Computed values

chalcopyrite copper gallium diselenide, Bi atom occupying a Se lattice site (BiSe), 1 in 16
functional: HSE06
calculated widest gap near the Fermi level: 0.603 eV
calculated gap between filled and empty levels: 0.000 eV
experiment: undoped CuGaSe2 (I-42d): band gap 1.68 eV (bulk)

RuY3Ba(001) surface in No. 51, 6.6 Å film
functional: PBEsol+DMFT
largest lasting moment of a d shell in the paramagnet: 0.047 μB
largest instantaneous moment of a d shell: 1.443 μB
mass enhancement of the quasiparticles: 1.007

Pt4S3Se5, sheet
functional: HSE06
remark: doubtful
electron affinity: 4.00 eV

Sr5N2Se2 in No. 12
functional: SG4
hole mass (harmonic mean over directions): 1.436 m_e